- Li3AsO4(1 2 0) surface (Pmn2_1): r2SCAN surface energy per unit area 0.57 J/m²
- Ag3InGa2Se6 (I-4), (105) surface: r2SCAN surface energy per unit area 0.38 J/m²
- MgZr2Be2 (P4/mbm), (310) surface: r2SCAN surface energy per unit area 1.87 J/m²
- ScHf3Si4(0 1 1) surface (Pm): r2SCAN surface energy per unit area 1.76 J/m²
- Fe11Pt5(1 0 0) surface (P4/mmm): r2SCAN surface energy per unit area 2.24 J/m²
- Fe3InGe2(30-31) surface (P6/mmm): r2SCAN surface energy per unit area 1.37 J/m²
- Au12ZnIn3 (Pmm2), (010) surface: r2SCAN surface energy per unit area 0.67 J/m²
- Dy2MgSi2(2 1 1) surface (P4/mbm): r2SCAN surface energy per unit area 1.39 J/m²
- Sr3Ge2O7(1 0 -1) surface (P2_1/m): r2SCAN+rVV10 (remark: perhaps lowered by a distortion) surface energy per unit area 0.66 J/m²
- TiPdAu2 (Pmmn), (001) surface: r2SCAN surface energy per unit area 1.40 J/m²
- BaY2NiO5(0 1 5) surface (Immm): r2SCAN surface energy per unit area 1.07 J/m²
- NiV2O6 (P-1), (010) surface: r2SCAN+U+rVV10 surface energy per unit area 0.77 J/m²